First-principles data

crystal, space group, theory, result
Ca4ZnO5, I4, DFT-r2SCAN, "maximum thickness-mode coupling k_t² for longitudinal bulk acoustic waves 6.1 %; d_33,max 7.7 pC/N; piezoelectric coefficient e_33 along the direction of its maximum 1.27 C/m²; max. clamped-film piezoelectric constant e31,f 0.39 C/m²; g_33,max 54.6 mV m/N; largest ratio of the squared effective piezoelectric coefficient e31,f to the absolute permittivity 1.1 GPa"
C-type GaP3O9, Cc, DFT-r2SCAN, "maximum thickness-mode coupling k_t² for longitudinal bulk acoustic waves 0.0 %; d_33,max 0.5 pC/N; piezoelectric coefficient e_33 along the direction of its maximum 0.04 C/m²; max. clamped-film piezoelectric constant e31,f 0.05 C/m²; g_33,max 8.7 mV m/N; largest ratio of the squared effective piezoelectric coefficient e31,f to the absolute permittivity 0.0 GPa"
InO9P3, Cc, DFT-r2SCAN, "maximum thickness-mode coupling k_t² for longitudinal bulk acoustic waves 2.7 %; d_33,max 5.3 pC/N; piezoelectric coefficient e_33 along the direction of its maximum 0.29 C/m²; max. clamped-film piezoelectric constant e31,f 0.28 C/m²; g_33,max 108.9 mV m/N; largest ratio of the squared effective piezoelectric coefficient e31,f to the absolute permittivity 1.5 GPa"
wurtzite AlN, P63mc, DFT-r2SCAN, "maximum thickness-mode coupling k_t² for longitudinal bulk acoustic waves 6.8 %; d_33,max 5.0 pC/N; piezoelectric coefficient e_33 along the direction of its maximum 1.50 C/m²; max. clamped-film piezoelectric constant e31,f 1.00 C/m²; g_33,max 55.5 mV m/N; largest ratio of the squared effective piezoelectric coefficient e31,f to the absolute permittivity 11.6 GPa"
CaZnOSe, P63mc, DFT-r2SCAN, "maximum thickness-mode coupling k_t² for longitudinal bulk acoustic waves 3.1 %; d_33,max 7.8 pC/N; piezoelectric coefficient e_33 along the direction of its maximum 0.60 C/m²; max. clamped-film piezoelectric constant e31,f 0.76 C/m²; g_33,max 71.0 mV m/N; largest ratio of the squared effective piezoelectric coefficient e31,f to the absolute permittivity 5.7 GPa"
magnesium iron oxide (Mg3FeO4), C2/m, a symmetry test for piezoelectricity, "maximum thickness-mode coupling k_t² for longitudinal bulk acoustic waves 0.0 %; d_33,max 0.0 pC/N; magnitude of d_33 along [001] 0.0 pC/N; piezoelectric coefficient e_33 along the direction of its maximum 0.00 C/m²; max. clamped-film piezoelectric constant e31,f 0.00 C/m²; g_33,max 0.0 mV m/N"
zinc indium aluminum selenide (ZnInAlSe4), I-4, DFT-r2SCAN, "maximum thickness-mode coupling k_t² for longitudinal bulk acoustic waves 0.537 %; d_33,max 3.2 pC/N; piezoelectric coefficient e_33 along the direction of its maximum 0.19 C/m²; max. clamped-film piezoelectric constant e31,f 0.19 C/m²; g_33,max 38.1 mV m/N; largest ratio of the squared effective piezoelectric coefficient e31,f to the absolute permittivity 0.5 GPa"
GaMg2O6Sb, R3, DFT-r2SCAN, "maximum thickness-mode coupling k_t² for longitudinal bulk acoustic waves 1.0 %; d_33,max 3.1 pC/N; piezoelectric coefficient e_33 along the direction of its maximum 0.55 C/m²; max. clamped-film piezoelectric constant e31,f 0.53 C/m²; g_33,max 30.9 mV m/N; largest ratio of the squared effective piezoelectric coefficient e31,f to the absolute permittivity 3.0 GPa"
MgS, F-43m, DFT-r2SCAN, "maximum thickness-mode coupling k_t² for longitudinal bulk acoustic waves 2.1 %; d_33,max 5.4 pC/N; piezoelectric coefficient e_33 along the direction of its maximum 0.35 C/m²; max. clamped-film piezoelectric constant e31,f 0.31 C/m²; g_33,max 93.4 mV m/N; largest ratio of the squared effective piezoelectric coefficient e31,f to the absolute permittivity 1.6 GPa"
lithium zirconium tungsten oxide (Li2ZrWO6), R3, DFT-r2SCAN, "maximum thickness-mode coupling k_t² for longitudinal bulk acoustic waves 12.1 %; d_33,max 17.4 pC/N; piezoelectric coefficient e_33 along the direction of its maximum 3.21 C/m²; max. clamped-film piezoelectric constant e31,f 2.42 C/m²; g_33,max 43.0 mV m/N; largest ratio of the squared effective piezoelectric coefficient e31,f to the absolute permittivity 16.8 GPa"
ZrV2O6, Cm, "r²SCAN+U, with HSE06's ε∞", "maximum thickness-mode coupling k_t² for longitudinal bulk acoustic waves 5.0 %; g_33,max 41.8 mV m/N; largest ratio of the squared effective piezoelectric coefficient e31,f to the absolute permittivity 10.6 GPa; k²_max (thickness-shear mode) 12.5 %"
barium lutetium oxide (Ba3Lu4O9), R3, DFT-r2SCAN, "maximum thickness-mode coupling k_t² for longitudinal bulk acoustic waves 0.4 %; d_33,max 2.4 pC/N; piezoelectric coefficient e_33 along the direction of its maximum 0.58 C/m²; max. clamped-film piezoelectric constant e31,f 0.41 C/m²; g_33,max 12.3 mV m/N; largest ratio of the squared effective piezoelectric coefficient e31,f to the absolute permittivity 1.0 GPa"
melilite CoGe2O7Sr2, -, "r²SCAN+U, with HSE06's ε∞", "maximum thickness-mode coupling k_t² for longitudinal bulk acoustic waves 0.1 %; g_33,max 18.2 mV m/N; largest ratio of the squared effective piezoelectric coefficient e31,f to the absolute permittivity 0.3 GPa; k²_max (thickness-shear mode) 0.6 %"
NaCo2(SeO4)2(OH)·H2O, Cm, "r²SCAN+U, with HSE06's ε∞", "maximum thickness-mode coupling k_t² for longitudinal bulk acoustic waves 2.8 %; g_33,max 53.2 mV m/N; largest ratio of the squared effective piezoelectric coefficient e31,f to the absolute permittivity 0.6 GPa; k²_max (thickness-shear mode) 0.8 %"
potassium sodium gadolinium bromide (KNa2GdBr6), R3, "r²SCAN+rVV10, with HSE06's ε∞", "maximum thickness-mode coupling k_t² for longitudinal bulk acoustic waves 1.6 %; g_33,max 194.2 mV m/N; largest ratio of the squared effective piezoelectric coefficient e31,f to the absolute permittivity 0.2 GPa; k²_max (thickness-shear mode) 1.7 %"
GeO2, I-43m, DFT-r2SCAN, "maximum thickness-mode coupling k_t² for longitudinal bulk acoustic waves 2.7 %; d_33,max 6.1 pC/N; piezoelectric coefficient e_33 along the direction of its maximum 0.21 C/m²; max. clamped-film piezoelectric constant e31,f 0.18 C/m²; g_33,max 162.7 mV m/N; largest ratio of the squared effective piezoelectric coefficient e31,f to the absolute permittivity 0.9 GPa"
BaZnGeSe4, Ama2, DFT-r2SCAN, "maximum thickness-mode coupling k_t² for longitudinal bulk acoustic waves 0.38 %; d_33,max 4.8 pC/N; piezoelectric coefficient e_33 along the direction of its maximum 0.12 C/m²; max. clamped-film piezoelectric constant e31,f 0.14 C/m²; g_33,max 58.6 mV m/N; largest ratio of the squared effective piezoelectric coefficient e31,f to the absolute permittivity 0.3 GPa"
strontium iron aluminum oxide (Sr2FeAl3O8), P21, "r²SCAN+U, with HSE06's ε∞", "maximum thickness-mode coupling k_t² for longitudinal bulk acoustic waves 9.5 %; g_33,max 115.9 mV m/N; largest ratio of the squared effective piezoelectric coefficient e31,f to the absolute permittivity 2.4 GPa; k²_max (thickness-shear mode) 4.7 %"
CGa3N3Si, Pmn21, DFT-r2SCAN, "maximum thickness-mode coupling k_t² for longitudinal bulk acoustic waves 0.8 %; d_33,max 1.7 pC/N; piezoelectric coefficient e_33 along the direction of its maximum 0.59 C/m²; max. clamped-film piezoelectric constant e31,f 0.53 C/m²; g_33,max 18.0 mV m/N; largest ratio of the squared effective piezoelectric coefficient e31,f to the absolute permittivity 3.0 GPa"
gadolinium aluminum oxide (Gd3AlO6), Cmc21, "r²SCAN, with HSE06's ε∞", "maximum thickness-mode coupling k_t² for longitudinal bulk acoustic waves 0.2 %; g_33,max 18.0 mV m/N; largest ratio of the squared effective piezoelectric coefficient e31,f to the absolute permittivity 1.5 GPa; k²_max (thickness-shear mode) 1.3 %"
tetragonal Gd2Mo3O12, -, "r²SCAN, with HSE06's ε∞", "maximum thickness-mode coupling k_t² for longitudinal bulk acoustic waves 0.1 %; g_33,max 26.2 mV m/N; largest ratio of the squared effective piezoelectric coefficient e31,f to the absolute permittivity 0.4 GPa; k²_max (thickness-shear mode) 1.0 %"
barium zinc oxide (BaZnO2), P3121, r²SCAN+rVV10, "maximum thickness-mode coupling k_t² for longitudinal bulk acoustic waves 3.4 %; d_33,max 11.7 pC/N; piezoelectric coefficient e_33 along the direction of its maximum 0.75 C/m²; max. clamped-film piezoelectric constant e31,f 1.18 C/m²; g_33,max 90.0 mV m/N; largest ratio of the squared effective piezoelectric coefficient e31,f to the absolute permittivity 12.0 GPa"
sodium erbium iodide (Na3ErI6), C2, r²SCAN+rVV10, "maximum thickness-mode coupling k_t² for longitudinal bulk acoustic waves 0.2 %; d_33,max 2.6 pC/N; piezoelectric coefficient e_33 along the direction of its maximum 0.05 C/m²; max. clamped-film piezoelectric constant e31,f 0.07 C/m²; g_33,max 47.8 mV m/N; largest ratio of the squared effective piezoelectric coefficient e31,f to the absolute permittivity 0.1 GPa"
chalcopyrite As2SnZn, -, DFT-r2SCAN, "maximum thickness-mode coupling k_t² for longitudinal bulk acoustic waves 0.1 %; d_33,max 1.2 pC/N; piezoelectric coefficient e_33 along the direction of its maximum 0.11 C/m²; max. clamped-film piezoelectric constant e31,f 0.10 C/m²; g_33,max 8.5 mV m/N; largest ratio of the squared effective piezoelectric coefficient e31,f to the absolute permittivity 0.1 GPa"